Calculated properties

| Formula | Symmetry | System | Functional | Result |
|---|---|---|---|---|
| hexagonal VB2 | - | -1.5% uniaxial strain along [0001] | HSE | average DOS within approximately ±0.2 eV of the Fermi level 0.298 states/eV per atom; ⟨vF⟩ 6.296 10⁵ m/s; energy difference ΔE with respect to the unstrained lattice 3.012 meV atom⁻¹; uniaxial stress (tension positive) -8.448 GPa |
| MoPd2Au2 | P-3m1, no. 164 | - | HSE | lowest Γ-point phonon frequency excluding acoustic modes (imaginary reported as negative) 32.95 cm^-1 |